wurtzite AlN with Ca on 16.7% of the cation sites and Si on 16.7% of the cation sites ((0001) film at 0% biaxial strain, one quasi-random Al32Ca8Si8N48 cell) was studied in r2SCAN (remark: not checked against measurements), where its static permittivity perpendicular to c (at fixed strain) equals 9.14 and its static permittivity along c (at fixed strain) equals 11.26.